Simulation summary

We ran PBE on BiFeI (Pmn2₁, orthorhombic) (remark: doubtful) and found that its volume is 27.0 Å³/atom.
We ran PBE on the (100) FNSrZn surface (P4/nmm, tetragonal) (3.7 Å film) and found that its electron affinity is 2.11 eV.
We ran PBEsol on a neutral Ti vacancy defect (next to 6 N) in CNTi₂ (R-3m, rhombohedral) (32-atom cell) and found that its density of states within about 0.4 eV of the Fermi level is 0.225 states/eV per atom.
When Te substituting for S in In3GaSe3S (P3m1) (1 in 4) is calculated with HSE06@PBE, the calculated widest gap near the Fermi level is 1.129 eV and the calculated gap between filled and empty levels is 1.129 eV.